- Al4Se3S (P3m1): GGA-PBE (remark: doubtful: it includes the strain energy of another functional's geometry) formation energy -0.7 eV per atom
- MgSn7O8 (R3m): GGA-PBE formation energy -1.1 eV per atom
- B4N3Sb (Pmm2): PBE+D3(BJ) formation energy 0.1 eV per atom
- Sr2LaNbO6 (I4/m): revTPSS formation energy -2.9 eV per atom